First-principles data

We ran SCAN on Na2MgSbH (space group P4/mmm) and found that its volume is 19 A^3/atom.